Calculated properties

- Al₃Hf₂NiPt₂Ti in Amm2: HSE06 (remark: doubtful: the cell and its end members may not have kept one structure) excess enthalpy over a mechanical mixture of P6̄2m Hf₃Pt₂NiAl₃ and P6̄2m Ti₃Pt₂NiAl₃ 12.85 meV per atom